Calculated properties

## CdMgAl3GaO8 (space group R3m)
SevenNet-0 (machine-learned potential) results
K0: 171 GPa